First-principles data

Task: estimate the r2SCAN result for nickel impurity at the CSL Σ5 (210)[001] symmetric tilt boundary in fcc copper (A = 0.86 nm² per solute) (remark: not checked against measurements).
Answer: energy change on moving the solute from a substitutional site in bulk Cu to its most stable site on either fracture surface 0.01 eV